Crystal & Space group & Case & Functional & Remark & Result \\
\hline
YScN2 & C2/m & Hf substituting for Y, 1 in 8 & DFT (PBEsol) & - & calculated gap between filled and empty levels 0.000 eV \\
SiGe$_{7}$ & P$\bar{4}$3m, #215 & P-on-Si substitution (P$_\text{Si}$), sublattice concentration 1/4 & RPBE & - & calculated gap between filled and empty levels 0.000 eV \\
SnSiGe$_{2}$ & P3m1, #156 & neutral Sn-site vacancy (V$_\text{Sn}$) (site 3 of 3), supercell of 36 atoms & HSE03 & doubtful: the moment doesn't fit the electron count, so bands are partly filled on this k-mesh & calculated gap between filled and empty levels 0.000 eV; net spin moment of the cell 1.394 μB; largest spin moment on one atom 0.186 μB \\
In$_{3}$Sb$_{2}$As & P2$_{1}$, #4 & neutral antisite Sb on the As sublattice (Sb$_\text{As}$), supercell of 24 atoms & HSE06+D3(BJ) & - & calculated gap between filled and empty levels 0.110 eV \\